crystal & space group & theory & remark & result \\
\hline
PtAlSn & F-43m & PET-OMat-S (machine-learned potential) & without LO-TO splitting & highest zone-center phonon frequency 195 cm-1 \\
PtGaAgZn & P4mm & DFT (PBEsol) & - & lowest optical phonon at the zone centre (negative if imaginary) 58.96 cm⁻¹ \\